Simulation summary

LaPd2 in P6/mmm | PET-OMat-S (machine-learned potential) | volume 22.8 Å^3/atom
trigonal SrAl2Si2 in P-3m1, trigonal | rev-vdW-DF2 | volume 22.5 Å^3/atom
trigonal Sn2Pb4C3Ge3 in P3m1, trigonal | DFT-PBE | volume 24.0 Å^3/atom
hexagonal Zn3S2Se in P6_3mc, hexagonal | PET-OMat-S (machine-learned potential) | volume 21.3 Å^3/atom